DFT results

Gd-substituted Ga0.75Sc0.25N in the rocksalt structure (Gd cation-site fraction 4.17%), relaxed lattice parameters and positions (zero stress), one Ga34Sc12Gd2N48 SQS, no configurational averaging / r2SCAN meta-GGA (remark: not checked against measurements) / lattice constant a 4.341 Å